Calculated properties

## perovskite BaTiO3 with 2 Sr for Ba and 2 Hf for Ti in 8 formula units, one quasi-random cell, stress-free, space group Cm, pseudocubic axes a ≤ b ≤ c
DFT-LDA results
remark: not checked against measurements
lattice parameter a: 3.961 angstrom
b-axis length: 3.961 angstrom
unit-cell edge length c: 4.027 angstrom
V/Z: 63.20 Å³
avg. ∠M–X–M (X = anion linking MX₆ octahedra): 173.7 deg
max(abs(α − 90°), abs(β − 90°), abs(γ − 90°)): 0.2 deg

## AlN, defect pair of a nitrogen vacancy and a silicon-on-aluminum substitution, Cs-symmetric defect, net charge +1
HSE06 at r²SCAN's lattice results
⟨d(Si–N)⟩ over 3 N neighbors of the defect Si: 1.792 angstrom

## the reaction Al(N(CH3)2)2* + RuCl2(CO)3* → Al(N(CH3)2)2Cl* + RuCl(CO)3* on Al/Ru-terminated RuAl(110)
optB88-vdW//rev-vdW-DF2 results
remark: this method puts whole depositions too far uphill
reaction energy for separately adsorbed reactants and products: -1.20 eV

## 4H-CSi (P6₃mc), gallium-on-carbon substitution, 4H, C(h) site, neutral charge state, 1 unpaired electron, directionally averaged
HSE06 (partly with r²SCAN force constants) + T-matrix and Boltzmann transport results
remark: the same calculation in r2SCAN missed its lab check; leaves out scattering by the defect's spin or reorientation; rough, as its electronic state depends on the k-points
lattice heat conductivity for 1 × 10¹⁷ defects per cubic centimetre at 300 K: 464 W/m-K
lattice thermal conductivity (LTC) with 1 × 10^18 defects/cm^3 at T = 300 K: 416 W/m-K
300 K lattice thermal conductivity at a defect density of 1E19 cm-3: 282 W/m-K
lattice thermal conductivity κL (300 K, 1e20 defects/cm³): 120 W/m-K

## amorphous In-Ga oxide (In:Ga = 1:1), Ga atom (bonded to 5 O; 2.51 Å from the defect) at interstitial H (charge +1; as a hydroxyl; nearest metals Ga at 2.4 Å, Ga at 2.5 Å, Ga at 2.5 Å, Ga at 2.6 Å and In at 3.2 Å)
HSE06 on r²SCAN geometries results
remark: such values missed their lab check; a learned potential made the glass
⁷¹Ga QCC (C_Q): -28.2 MHz

## Al₃Ru₂ (I4/mmm), vacancy-assisted iridium migration, on the Ru sublattice, in a pair with one Ru vacancy
PBEsol on r²SCAN geometries results
remark: not checked against measurements
binding energy of the solute–vacancy pair (positive values mean binding): 0.07 eV

## AlGa₃P₄ (P-43m), iridium-on-aluminum substitution, atomically ordered alloy
HSE06 hybrid DFT results
remark: a lower state may be missing; a charge may not be stable
emission linewidth at 300 K for electron capture by the +1 charge state: 0.26 eV

## Ni₂Si (Pnma), dissolved Zn, rich limits from the elemental reference phases or the onset of spontaneous vacancy formation, neglecting secondary compound phases
RPBE on r²SCAN geometries results
remark: the same calculation in r2SCAN missed its lab check
equilibrium activation energy Q for diffusion via Ni vacancies in the Ni-rich limit, measured from its lowest-energy site: 4.00 eV
activation energy for Ni-vacancy-mediated diffusion at equilibrium under Si-rich conditions, referenced to the most stable site: 1.22 eV